## SnGeSeTe in #26
DFT (LDA) results
modulus of rigidity (Hill average): 14.61 GPa
Hill-averaged Young's modulus: 38.37 GPa
VRH Poisson's ratio: 0.314
longitudinal sound speed in the polycrystalline material: 2.917 km/s
transverse elastic wave velocity in the polycrystal: 1.520 km/s

## zeta-Mn2N in Pbcn, +2.4% uniaxial strain along [001], other dimensions held
PW91 results
magnetization M: 1.33 Bohr magnetons per atom

## GaIn<sub>2</sub>AlO<sub>6</sub> in #146, -3% biaxial strain in the (0001) plane
DFT-PBE results
volume: 10.8 Å³/atom

## Zn<sub>4</sub>InAs<sub>3</sub> in #123
PET-OMAD-S (machine-learned potential) results
modulus of rigidity (Hill average): 14.30 GPa
Hill-averaged Young's modulus: 39.00 GPa
c<sub>11</sub>: 100.1 GPa
c<sub>12</sub>: 20.33 GPa
c<sub>13</sub>: 29.57 GPa
c<sub>33</sub>: 73.01 GPa

## SiPCl in #1, +1.6% uniaxial strain along [001], other dimensions held
r2SCAN+D3(BJ) results
remark: doubtful
effective mass of electrons: 0.84 m0

## MgZn2Se3 in Pmm2
SevenNet-0 (machine-learned potential) results
formation energy from the elements: -0.89 eV per atom

## WSiC<sub>2</sub> in #186
revTPSS results
remark: doubtful: it includes the strain energy of another functional's geometry
formation energy from the elements: 0.29 eV per atom

## BaLaCo2O6 in P4/mmm, +2% biaxial strain in the (001) plane
DFT-PBEsol results
volume: 11.5 Å³/atom